First-principles data

1. La2C2I (space group C2/c): DFT (r2SCAN) root-mean-square Fermi velocity 5.12 10⁵ m/s, ratio of the middle to the lowest plasma frequency 5.1